| Formula | Space group | Case | Method | Remark | Magnetization M [μB per atom] |
|---|---|---|---|---|---|
| ScMoFe4 | F-43m | - | r2SCAN | doubtful | 1.39 |
| Ti5Co | P4/mmm, #123 | - | HSE06 | - | 0.00 |
| CaFeO3 | Pm-3m | on the lattice of BaFeO3 | LDA (VWN) | - | 0.72 |
| Ca3Ru2Au | P4/mmm, #123 | - | rMS-RPBEl | doubtful | 0.36 |
| VSeCl | P21/m, #11 | - | r2SCAN+D3(BJ) | doubtful: it relaxed to a cell whose proportions differ from the given one's by over 8% | 0.67 |
| CoMo3 | Immm, #71 | - | HISS | - | 0.58 |
| LiFeF4 | Cmmm, #65 | - | r2SCAN | - | 0.00 |
| Co2CuAl | I4/mmm | - | OFR2 | - | 0.60 |
| FePd2Cu | P4/mmm, #123 | - | r2SCAN+rVV10 | - | 0.94 |
| NiNbVO6 | P1, #1 | - | HSE06 | - | 0.22 |
| Ba2RuInO6 | Fm-3m | - | r2SCAN | not the ground state | 0.30 |
| VInSbF6 | P3, #143 | +1% (0001) biaxial strain | HSE06 | - | 0.33 |
| KFePb2O6 | R3, #146 | - | PBEsol | not the ground state | 0.27 |
| Mg2VO4 | C2/m | - | r2SCAN+D3(BJ) | - | 0.14 |
| WCo2 | Immm, #71 | - | OFR2 | - | 0.43 |
| Pt4NiHg | P4/mmm, #123 | - | r2SCAN | doubtful | 0.29 |